Simulation summary

One impact of a neutral 8 eV He atom on bare W(100) (incident along the normal, on a line that passes 0.55 Å from W at the top and 1.49 Å from W 1.5 Å below the top, slab at 0 K, depths below the host's highest atom, negative above it) was studied in r²SCAN molecular dynamics (remark: one trajectory, not a mean), where its E$_{kin}$ of the slab at 20.4 fs equals 0.44 eV, its E$_{kin}$ of the slab at 24 fs equals 0.45 eV, its E$_{kin}$ of the slab at 27.4 fs equals 0.44 eV, its E$_{kin}$ of the slab at 30.9 fs equals 0.42 eV, its E$_{kin}$ of the slab at 34.3 fs equals 0.39 eV and its E$_{kin}$ of the slab at 76.1 fs equals 0.11 eV.

One impact of a neutral 4 eV Xe atom on bare Pt(111) (incident at 45° from the normal, on a line that passes 1.17 Å from Pt at the top and 1.94 Å from Pt at the top, slab at 0 K, depths below the host's highest atom, negative above it) was studied in r²SCAN molecular dynamics (remark: one trajectory, not a mean), where its E$_{kin}$ of the slab at 149.3 fs equals 0.48 eV, its E$_{kin}$ of the slab at 179.3 fs equals 0.87 eV, its E$_{kin}$ of the slab at 215.3 fs equals 0.60 eV, its E$_{kin}$ of the slab at 251.3 fs equals 0.52 eV, its E$_{kin}$ of the slab at 323.3 fs equals 0.78 eV and its E$_{kin}$ of the slab at 359.3 fs equals 0.91 eV.

One impact of a neutral 50 eV Ar atom on bare Si(100), with buckled dimers (p(2×2)) (incident at 75° from the normal, on a line that passes 0.90 Å from Si at the top and 1.96 Å from Si 0.7 Å below the top, slab at 0 K, depths below the host's highest atom, negative above it) was studied in r²SCAN molecular dynamics (remark: one trajectory, not a mean), where its E$_{kin}$ of the slab at 26 fs equals 0.09 eV, its E$_{kin}$ of the slab at 30.2 fs equals 0.08 eV, its E$_{kin}$ of the slab at 51.2 fs equals 0.12 eV, its E$_{kin}$ of the slab at 61.8 fs equals 3.04 eV, its E$_{kin}$ of the slab at 69.6 fs equals 8.27 eV and its E$_{kin}$ of the slab at 88.8 fs equals 8.38 eV.

One impact of a neutral 25 eV Cl atom on bare monoclinic HfO2(-111) (incident along the normal, on a line that passes 0.80 Å from O 1.2 Å below the top and 1.59 Å from Hf 1.2 Å below the top, slab at 0 K, depths below the host's highest atom, negative above it) was studied in r²SCAN molecular dynamics (remark: one trajectory, not a mean), where its E$_{kin}$ of the slab at 0.8 fs equals 0.00 eV, its E$_{kin}$ of the slab at 6.1 fs equals 0.00 eV, its E$_{kin}$ of the slab at 11.5 fs equals 0.02 eV, its E$_{kin}$ of the slab at 16.8 fs equals 0.07 eV, its E$_{kin}$ of the slab at 22.3 fs equals 0.26 eV and its E$_{kin}$ of the slab at 28.8 fs equals 2.84 eV.

One impact of a neutral 66 eV Ar atom on (0001) surface of graphite (0° off-normal, 0 K slab, initial line of flight 0.70 and 0.72 Å from two C atoms of the top layer, depth z positive into the slab from the outermost host atom) was studied in r²SCAN molecular dynamics (remark: one trajectory, not a mean), where its E$_{kin}$ of the slab at 0.7 fs equals 0.00 eV, its E$_{kin}$ of the slab at 4.4 fs equals 0.00 eV, its E$_{kin}$ of the slab at 8 fs equals 0.04 eV, its E$_{kin}$ of the slab at 11.9 fs equals 1.05 eV, its E$_{kin}$ of the slab at 15.5 fs equals 7.46 eV and its E$_{kin}$ of the slab at 16.5 fs equals 11.45 eV.